Simulation summary

Formula; Symmetry; Theory; Electrons per atom (filled shells, Cr 3d); Band centre from the valence band top (filled shells, Cr 3d) [eV]; Electrons per atom (filled shells, As 4s); Band centre from the valence band top (filled shells, As 4s) [eV]; Electrons per atom (filled shells, As 4p); Band centre from the valence band top (filled shells, As 4p) [eV]
CrO₅As; P2₁/c; r2SCAN+U+rVV10; 3.9; -3.94; 0.5; -8.99; 1.1; -5.19